Simulation summary

According to LDA+U, CsRbVF2Br4 in I-4m2 has a largest local magnetic moment (spin contribution) of 1.027 μ_B.
According to vdW-DF-cx, orthorhombic CuSiO₃ in Pmma, no. 51 (remark: not the ground state) has a largest local magnetic moment (spin contribution) of 0.001 μ_B.
According to HSE06, YTiF6 in Fm-3m has a largest local magnetic moment (spin contribution) of 0.909 μ_B.
At the PBEsol level, the (001) orthorhombic Cs₂MnSnTe₄ surface in Fddd, no. 70 (film 6.3 angstroms in thickness) shows a largest local magnetic moment (spin contribution) of 4.239 μ_B.